| Formula | Theory | Remark | Reaction enthalpy at 298 K [kJ/mol] |
|---|---|---|---|
| gas-phase reaction TiH(NEt2)3 → Ti(NEt2)2 + HNEt2 | CCSD(T)//PBE0-D3(BJ) | not checked against measurements | 274.0 |
| protonolysis reaction MoO$_2$Br$_2$(g) + HCl(g) → MoO$_2$BrCl(g) + HBr(g) | CCSD(T)//ωB97X-D3(BJ) | the same calculation in ωB97M-V missed its lab check on transition metals' reaction enthalpies | 7.7 |
| gas-phase reaction MoOF4 → MoOF3 + F | ωB97M-V//PBE0-D3(BJ) | - | 416.6 |
| the gas-phase reaction Bi(NEt2)3 → Bi(NHEt)(NEt2)2 + C2H4 | r2SCAN-D4//PBE0-D3(BJ) | not checked against measurements | 78.5 |